DFT results

Q: What does r2SCAN give for a lanthanum dopant on a hafnium site (LaHf) in monoclinic hafnium(IV) oxide (net spin moment: 1 μB for charge 0, 0 μB for charge -1) (remark: from an extrapolated curve; such values missed their lab check)?
A: The relaxation energy (charge 0, from the geometry of charge -1) is 0.69 eV and the Huang Rhys factor (charge 0, from the geometry of charge -1) is 23.